Calculated properties

the aqueous cleavage of the Si-O bond of Si(OH)3-OSi(OSiH3)3 (a cluster model of SiO2) by H3PO4, 3 further explicit waters, etchant at 1 mol/L, associative path by PBE0-D3(BJ)/SMD//B3LYP-D4 (remark: this method missed its lab check) -> Gibbs energy of the product complex relative to the separated reactants (25 °C) 28.4 kJ/mol
breaking of the Si-O bond in a cluster model of SiO$_2$, Si(OH)$_3$-OSi(OH)$_3$, on reaction with H$_3$PO$_4$ in the aqueous phase, etchant 1 mol dm⁻³, 1 additional explicit solvent water, associative mechanism by r2SCAN-D4/SMD//B3LYP-D4 (remark: this method missed its lab check) -> Gibbs energy of the product complex relative to the separated reactants (25 °C) 12.6 kJ/mol
aqueous-phase scission of the Si-O linkage by H$_3$PO$_4$ with H$_3$O⁺ in the Si(CH$_3$)(OH)$_2$-OSi(OH)$_3$ cluster representing a low-κ organosilicate dielectric, 3 additional explicit water molecules, 1 M preassociated etchant, associative pathway by ωB97M-V/C-PCM//B3LYP-D4 (remark: this method missed its lab check) -> Gibbs energy of the product complex relative to the separated reactants (25 °C) 35.1 kJ/mol
aqueous cleavage of the Si-O bond of Si-OH at a corner of the cage Si4O6, whose other corners bear H (a cluster model of SiO2) by HF, with 3 extra explicit water molecules and 1 M etchant, via an associative route by ωB97M-V/C-PCM//B3LYP-D4 (remark: this method missed its lab check) -> Gibbs energy of the product complex relative to the separated reactants (25 °C) 24.6 kJ/mol
Y–O bond rupture upon HF$_2$⁻ attack on the Y-silicate model compound Y(OH)$_2$(H$_2$O)-OSi(OH)$_3$ in aqueous media, 3 added explicit waters, c(etchant) = 1 mol/L, via initial addition of the new group to the metal by PBE0-D3(BJ)/SMD//B3LYP-D4 (remark: this method missed its lab check; includes the metal's uptake of water; the metal may hold too few waters; forms with a further bridge, which can be much lower, were left out) -> Gibbs energy of the product complex relative to the separated reactants (25 °C) -81.9 kJ/mol
reaction of Si(NHSiH$_3$)(NH$_2$)$_2$-NH$_2$ (Si3N4 cluster model) with two HF in water to break the Si–N bond, 3 additional explicit water molecules, 1 M preassociated etchant, associative pathway by PBE0-D3(BJ)/SMD//B3LYP-D4 (remark: this method missed its lab check) -> Gibbs energy of the product complex relative to the separated reactants (25 °C) -123.0 kJ/mol
breaking of the Si-N bond by F⁻(aq) in silicon nitride modeled as the cluster Si(NH$_2$)$_3$-NH$_2$, etchant 1 mol dm⁻³, 1 additional explicit solvent water, associative mechanism by LC-ωPBE-D3(BJ)/SMD//B3LYP-D4 (remark: this method missed its lab check; with so few waters the separated reactants lie too high, so the etchant seems too reactive) -> Gibbs energy of the product complex relative to the separated reactants (25 °C) -6.4 kJ/mol
W-O scission by HOAc (aqueous, WO$_3$ modeled as the cluster WO$_2$(OH)-OWO$_2$OH), 3 added explicit waters, c(etchant) = 1 mol/L, via initial addition of the new group to the metal by ωB97M-V/SMD//B3LYP-D4 (remark: this method missed its lab check; includes the metal's uptake of water; the metal may hold too few waters; forms with a further bridge, which can be much lower, were left out) -> Gibbs energy of the product complex relative to the separated reactants (25 °C) -21.4 kJ/mol
wet-etch step in which aqueous F⁻ together with NH$_4$⁺ breaks the Si-Ge bond of SiH$_3$-GeH$_3$ (cluster model for SiGe), 3 additional explicit water molecules, 1 M preassociated etchant, associative pathway by DLPNO-CCSD(T)/CBS//B3LYP-D4 plus ωB97M-V/SMD solvation (remark: this method missed its lab check) -> Gibbs energy of the product complex relative to the separated reactants (25 °C) -13.3 kJ/mol
breaking of the W-O bond in a cluster model of WO$_3$, WO$_2$(OH)-OWO$_2$OH, on reaction with H$_2$SO$_4$ in the aqueous phase, reactants plus 3 explicit H2O, preformed etchant complex conc. 1 M, incoming group attaches to the metal first by ωB97M-V/C-PCM//B3LYP-D4 (remark: this method missed its lab check; includes the metal's uptake of water; the metal may hold too few waters; forms with a further bridge, which can be much lower, were left out) -> Gibbs energy of the product complex relative to the separated reactants (25 °C) -49.9 kJ/mol
the aqueous cleavage of the Ge-O bond of Ge(OH)-OGeOH (a cluster model of GeO) by OH⁻, 3 further explicit waters, etchant at 1 mol/L, associative path by r2SCAN-D4/SMD//B3LYP-D4 (remark: this method missed its lab check) -> Gibbs energy of the product complex relative to the separated reactants (25 °C) -57.2 kJ/mol
In–O bond rupture upon OH⁻ attack on the In-silicate model compound In(OH)$_2$(H$_2$O)-OSi(OH)$_3$ in aqueous media, extra explicit H2O: 3, etchant: 1 mol/L, reaction type: hydrolysis by LC-ωPBE-D3(BJ)/SMD//B3LYP-D4 (remark: this method missed its lab check; includes the metal's uptake of water; the metal may hold too few waters; forms with a further bridge, which can be much lower, were left out) -> Gibbs energy of the product complex relative to the separated reactants (25 °C) -41.5 kJ/mol
H-rich nitride or polysilazane cluster SiH(NH$_2$)$_2$-H: Si-H bond cleavage by aqueous OH⁻, with 3 extra explicit water molecules and 1 M etchant, via an associative route by LC-ωPBE-D3(BJ)/SMD//B3LYP-D4 (remark: this method missed its lab check) -> Gibbs energy of the product complex relative to the separated reactants (25 °C) -65.4 kJ/mol
Si–Ge bond cleavage in Si(OH)$_2$F-GeH$_3$ (a cluster model of SiGe) by HF$_2$⁻ in aqueous solution, with 3 extra explicit water molecules and 1 M etchant, via an associative route by ωB97M-V/C-PCM//B3LYP-D4 (remark: this method missed its lab check) -> Gibbs energy of the product complex relative to the separated reactants (25 °C) -105.8 kJ/mol
aqueous cleavage of the Si-Si bond of SiF-Si across the dimer of a nine-atom cage cut from Si(100) and capped with H (a cluster model of silicon) by water, associative reaction in pure water with 3 more waters included explicitly by ωB97M-V/SMD//B3LYP-D4 (remark: this method missed its lab check) -> Gibbs energy of the product complex relative to the separated reactants (25 °C) -79.4 kJ/mol
the aqueous cleavage of the Si-O bond of Si(OSiH3)3-OH (a cluster model of SiO2) by water (helped by NH3), 3 further explicit waters, etchant at 1 mol/L, associative path by PBE0-D3(BJ)/SMD//B3LYP-D4 (remark: this method missed its lab check) -> Gibbs energy of the product complex relative to the separated reactants (25 °C) 6.4 kJ/mol